{"formula": "O3-sodium cobalt oxide", "case": "uniaxially strained by +3% along [1-100], zero transverse strain", "xc": "GGA-PBEsol", "remark": "doubtful", "static dielectric constant": 11.7}
{"formula": "wurtzite aluminum antimonide", "case": "ε_biax = -2% in the (10-10) plane", "xc": "GGA-PBE", "remark": "doubtful", "static dielectric constant": 12.8, "experiment": "unstrained AlSb (zincblende, F-43m): static permittivity 11"}
{"formula": "rhombohedral yttria (Y2O3)", "sg": "R-3c", "case": "ε_biax = +1.5% in the (0001) plane", "xc": "GGA-PBE", "static dielectric constant": 18.1, "experiment": "unstrained Y2O3 (cubic, Ia-3): static permittivity 15"}
{"formula": "defect chalcopyrite mercury gallium selenide", "case": "uniaxial strain ε = +0.75% along [001]", "xc": "GGA-PBEsol", "remark": "doubtful", "static dielectric constant": 13.4}
{"formula": "tetragonal Ba2S3", "sg": "I4_1md", "xc": "GGA-PBEsol", "static dielectric constant": 14.3}
{"formula": "half-Heusler titanium cobalt antimonide", "case": "-3% (111) biaxial strain, out-of-plane dimension fixed", "xc": "GGA-PBEsol", "static dielectric constant": 28.2}
{"formula": "HfZrO4", "sg": "I-4m2", "case": "+4.5% shear strain between [110] and [001]", "xc": "GGA-PBEsol", "static dielectric constant": 14.5, "experiment": "Hf0.5Zr0.5O2 (alloy): static permittivity 61 (10 nm film, 1 kHz, zero bias, oxygen-deficient (0.1 s ozone dose), mixed orthorhombic/tetragonal, small-signal capacitance)"}
{"formula": "tetragonal NaMgAs", "sg": "P4/nmm", "xc": "GGA-PBE", "remark": "doubtful", "static dielectric constant": 18.7}